Formula, System, Method, Remark, Minimum O–Ga bond length [angstrom], max. O-Ga bond distance [angstrom], Substrate–adsorbate bond distance d(O–Al) [angstrom]
clean (010) surface of β-Ga2O3, "surface O atom (bonded to 2 Ga, and to Al of the adsorbate; 0.4 Å above the adsorbate-free surface's top heavy atom) beside reacted AlEt3 (split into C4H10Al (on Ga and O) and C2H5 (on Ga)), adsorption density 0.73 nm⁻²", r²SCAN+rVV10, "the surface is metastable, as it has a lower form; other products may be lower", 1.89, 1.91, 1.82